Al2O5V (Cmcm) (bands: r2scan) was studied in constrained RPA (on r2SCAN's bands without spin), where its U_cRPA (frontier d bands) equals 4.2 eV, its cRPA Hund's coupling J for the frontier d bands equals 0.42 eV, its frontier d-band interaction-to-bandwidth ratio U/W (cRPA) equals 1.91 and its ratio of the intersite electron-transfer energy cost to the hopping-induced orbital broadening equals 4.15.
SrRuO4 (I41/a) (bands: r2scan) was studied in constrained RPA (on r2SCAN's bands without spin), where its U_cRPA (frontier d bands) equals 3.3 eV, its cRPA Hund's coupling J for the frontier d bands equals 0.22 eV, its frontier d-band interaction-to-bandwidth ratio U/W (cRPA) equals 4.07 and its ratio of the intersite electron-transfer energy cost to the hopping-induced orbital broadening equals 5.47.